Calculated properties

When the band of the symmetric B-H stretch of BH2 bonded to two Ge (one mode per cell) at the reacting site after the step B2H6(g) → BH3* + BH3(g) (at the two atoms of one dimer (bare Ge and bare Ge)) on otherwise H-covered Si(001)-2×1, with its top layer of Ge (2.4 nm² cell) is calculated with DFT-PBEsol (remark: not checked against measurements; the product may have lower forms), the infrared intensity (per cell, field normal to the surface) is 17 km/mol.

When Cl on S's site in 2H-MoS2 (P63/mmc) (2H polytype, at the measured lattice, charge +1, atom: Mo with 5 S at 2.39 to 2.40 Å and 1 Cl at 2.47 Å, 2.5 Å from the defect) is calculated with HSE06 ΔSCF on r2SCAN geometries (remark: such values missed their lab check, which had only other elements), the core-level Mo 3d binding-energy shift (relative to the perfect crystal) is 0.62 eV.

We ran r2SCAN on r2SCAN+rVV10 geometries on a surface Rh atom (bonded to 9 Rh, and to 2 C of the adsorbate; 0.2 Å above the adsorbate-free surface's top heavy atom; one of 2 alike) beside intact adsorbed MgCp2 on adsorbate-free Rh (111) facet (coverage 1.01 per nm²) (remark: partly dissociated, with a bond stretched by over 18%; at best metastable, as a reacted form is lower) and found that its Bader charge of Rh (ground state) is 0.05 e and its Bader charge of Rh (with the core hole, counting its charge) is -0.06 e.

When the reaction MoOCl4 → MoOCl3* + Cl* on amorphous SiO2 dried to 1.4 free OH per nm², with strained Si atoms exposed (1.45 nm² cell, gas at 10 Pa) is calculated with transition-state theory on r2SCAN+rVV10 (remark: this method missed its lab check on sticking probabilities; a higher saddle may lie on the way; an upper limit; no saddle was found; one patch of a glass that a learned potential made; the slab has a lower form), the log10 of the reaction probability per collision (250 °C) is 0.0.

When SiF4 adsorbed on bare Ru(0001) (coverage 0.99 per nm², intact) is calculated with r2SCAN+rVV10, the shortest nonbonded distance from adsorbate F to surface Ru is 3.01 Å and the largest change in Si-F bond length on adsorption is 0.005 Å.

When Sn on P's site at the intrinsic stacking fault on (111) in GaP (F-43m) (charge -1, relative to its site in the bulk on the polar fault's lower-energy side) is calculated with HSE06 on r2SCAN geometries (VASP) (remark: not checked against measurements; uncertain by about 0.005 eV from the potential step across the fault), the site energy (0.4 Å from the fault's middle towards the anion face, in hexagonal stacking) is -0.039 eV and the site energy (2.8 Å from the fault's middle towards the cation face, in hexagonal stacking) is -0.030 eV.

We ran transition-state theory on r2SCAN+rVV10 on a single Mo adatom on monolayer h-BN (remark: this method missed its lab check on barriers; the prefactor is assumed, and may be tenfold off; only a scale, as the barrier is under 3 kT) and found that its rate per path of hopping in the easiest direction (25 °C) is 5.7e+12 s⁻¹, its rate per path of hopping in the easiest direction (100 °C) is 7.3e+12 s⁻¹, its rate per path of hopping in the easiest direction (250 °C) is 1e+13 s⁻¹ and its rate per path of hopping in the easiest direction (400 °C) is 1.4e+13 s⁻¹.

When the reaction Ti(Cp)* → Ti(cyclo[CCHCHCHCH])* + H* on γ-TiAl(110) is calculated with non-spin-polarized r2SCAN+rVV10//rev-vdW-DF2 (remark: the same calculation in rev-vdW-DF2 missed its lab check; these minima needn't be the lowest), the forward barrier from the local minimum just before the transition state is 1.765 eV and the reverse barrier from the local minimum just after the transition state is 0.678 eV.

We ran HISS on O vacancy in the vicinity of the a-In3GaZn2O8/a-HfO2 interface (1.2 Å into the amorphous HfO2 from interface 2, at a site bonded to 3 Hf) (remark: one site in one model; shallow levels aren't counted; the defect moves or rebonds away from this site; a lower structure may be missing) and found that its stable charge across the gap of amorphous In3GaZn2O8 is 2 e.

When an O atom (bonded to 1 In, 1 Ga and 2 Zn; 2.55 Å from the defect) at an O vacancy holding one H (charge +1; as H on metal; the missing O was bonded to 3 In and 1 Ga; nearest metals Ga at 1.8 Å, In at 2.2 Å, In at 2.3 Å, In at 2.3 Å and In at 3.4 Å) in amorphous In-Ga-Zn-O (In:Ga:Zn = 5:1:3) is calculated with DFT (r2SCAN) (remark: not checked against measurements; a learned potential made the glass; without the cell's charged background, about 0.2 eV higher per unit of positive charge; with the core hole its sign may differ), the initial-state O 1s binding-energy shift (relative to its element's mean in the defect-free film) is 0.20 eV and the initial-state O 1s binding-energy shift (relative to the same atom without the defect) is 0.29 eV.

When Na_Hf in m-HfO2 (charge -3, no free-carrier scattering, averaged over directions) is calculated with PBEsol (partly with r2SCAN force constants) + T-matrix and Boltzmann transport (remark: the same calculation in r2SCAN missed its lab check on dopants that give free carriers; the defect's scattering is probably a little low; the host's anharmonic force constants fit less well than usual), the lattice thermal conductivity at 300 K (1e17 defects/cm³) is 13.1 W/(m K), the lattice thermal conductivity at 300 K (1e18 defects/cm³) is 13.1 W/(m K), the lattice thermal conductivity at 300 K (1e19 defects/cm³) is 12.7 W/(m K), the lattice thermal conductivity at 300 K (1e20 defects/cm³) is 10.2 W/(m K) and the lattice thermal conductivity at 300 K (1e21 defects/cm³) is 5.08 W/(m K).

When 4H-SiC(0001), with one OH on each top Si atom, after replacing 6.1 OH per nm² by F (0.98 nm² cell) is calculated with r2SCAN+rVV10 (remark: on the hexagonally stacked one of this polytype's two terraces; the starting surface has a lower form; this method missed its lab check on level shifts), the highest occupied level of the slab's upper half (relative to vacuum) is -6.88 eV and the lowest unoccupied level of the slab's upper half (relative to vacuum) is -3.88 eV.

When (O2)_i in amorphous In–Ga–Zn–O (In:Ga:Zn = 2:3:1) (at a site beside a void where it rests at charge 0 as a triplet O2 molecule, with O bonded to no metal, and O bonded to no metal) is calculated with HSE06 (relaxed in HSE06) (remark: a learned potential made the glass; not checked against measurements, and a related check on crystals missed; one site in one model), the transition level below conduction band (0/-2) is 0.40 eV, the transition level below conduction band (0/-1) is 0.39 eV and the transition level below conduction band (-1/-2) is 0.41 eV.

We ran DFT (r2SCAN) on (O2)_i in amorphous In–Ga–Zn–O (In:Ga:Zn = 1:2:1) (at a site beside a void where it rests at charge 0 as a triplet O2 molecule, with O bonded to In at 2.59 Å, and O bonded to In at 2.45 Å) (remark: a learned potential made the glass; not checked against measurements, and a related check on crystals missed; one site in one model; includes a lasting rearrangement of the glass) and found that its effective correlation energy U is 0.88 eV.

We ran HSE06 on r2SCAN geometries on a Zn atom (bonded to 4 O at 1.87 to 2.31 Å) in InGaZnO4 in a low-density amorphous state at 5.53 g/cm³ (defect-free, quenched sample 2) (remark: such values missed their lab check; a learned potential made the glass) and found that its quadrupole coupling C_Q of ⁶⁷Zn is 42.5 MHz.

We ran detailed balance with unit sticking on RPBE//rev-vdW-DF2 on the SiI2 adsorbate on the Si termination of hexagonal MoSi2(10-11) (remark: the same calculation in rev-vdW-DF2 missed its lab check on binding energies; the surface itself rearranges) and found that its log10 of the desorption rate constant in s⁻¹ (200 °C) is 1.0, its log10 of the desorption rate constant in s⁻¹ (300 °C) is 3.8 and its log10 of the desorption rate constant in s⁻¹ (400 °C) is 5.8.

We ran r2SCAN+rVV10 on tetragonal (P42/nmc) ZrO2 with Zn on 3.12% of the cation sites and compensating vacancies on 1.56% of the O sites (clamped to the polar phase's (001) plane at 0% biaxial strain, in its own lowest orientation, one quasi-random Zr31ZnO63 cell) (remark: not checked against measurements) and found that its mean optical permittivity is 5.03.

When tetrakis(dimethylamido)hafnium adsorbed on a full inhibitor layer of 2,2,6,6-tetramethyl-3,5-heptanedione (enol) (bound by Hthd + NH2* → C11H19O2* + NH3; 1.7 per nm²), less one molecule per cell, on amorphous Si3N4 film surface with NH2 and NH site densities of 4.3 and 4.3 nm⁻², respectively (1.16 nm² cell) is calculated with ωB97M-V//r2SCAN+rVV10 (remark: not checked against measurements; one patch of a glass that a learned potential made; the reference layer relaxed to a lower form; the slab has a lower form), the molecular adsorption energy (negative if bound) is -1.18 eV.

We ran ωB97M-V//ωB97X-D3(BJ) on dissociative attachment (e + RhF → Rh + F⁻, gas phase) (remark: not checked against measurements; a ground state's spin is unsure; an atom's spin-orbit lowering may be too small) and found that its thermochemical threshold energy at 0 K is 0.90 eV.

We ran scalar-relativistic Hartree-Fock on a free pair of neutral titanium and lutetium atoms (lowest electronic state found, relative to the separate atoms) (remark: not checked against measurements) and found that its interaction energy (1.3 Å apart) is 39.32 eV, its interaction energy (1.4 Å apart) is 26.66 eV, its interaction energy (1.5 Å apart) is 18.31 eV, its interaction energy (1.6 Å apart) is 12.85 eV, its interaction energy (1.8 Å apart) is 6.618 eV and its interaction energy (2 Å apart) is 3.502 eV.

We ran RPBE//rev-vdW-DF2 on W(110) with adsorbed SiN(CH3)2 (remark: the same calculation in rev-vdW-DF2 missed its lab check) and found that its formation energy (against CH4(g), NH3(g), SiH4(g) and H2(g)) is 0.51 eV.

We ran r2SCAN+rVV10 on the short-circuited Mo(110)/Pca2_1-Hf0.5Zr0.5O2(001)/Mo(110) heterostructure (8 cation planes thick, ordered alloy, bcc Mo strained to fit the film, abrupt single-domain model, polarization counted from cubic fluorite, with Al in place of all the outermost cations and 1/2 O removed for each outermost cation at its top interface, polarized away from the top interface) (remark: not checked against measurements) and found that its out-of-plane electric field in the film (negative if it opposes the polarization) is -7.0 MV/cm.

When oxygen-vacancy–sulfur complex near the amorphous SiO2/amorphous InGaZnO4 interface (model no. 2) (1.2 Å into the amorphous InGaZnO4 from interface 1) is calculated with hybrid DFT (HSE06) (remark: one site in one model; the defect moves or rebonds away from this site; a nearby site is lower; a lower structure may be missing; its depth differs with its charge; not checked against measurements), the passivation reaction energy (negative if exothermic) exchanging atoms with orthorhombic S8 (Fermi level at mid-gap of amorphous InGaZnO4) is 0.60 eV and the passivation reaction energy (negative if exothermic) from H2S, releasing H2 (Fermi level at mid-gap of amorphous InGaZnO4) is 1.03 eV.

We ran PBE0-D3(BJ)//ωB97X-D3(BJ) on the electron-attachment-induced cleavage of vapor-phase CS2 into neutral CS and the atomic sulfur anion (remark: not checked against measurements) and found that its thermochemical threshold energy at 0 K is 2.86 eV.